First-principles data

monolayer PtSe2 supported by a polar CuGaP2Se6 monolayer, √3 × √3 R30° on 1 × 1, polar layer strained to fit, switching from the away-from-PtSe2 to the toward-PtSe2 dipole state | rev-vdW-DF2 (remark: not checked against measurements; sensitive to the choice of valence shells) | change in energy -1.27 meV/Å²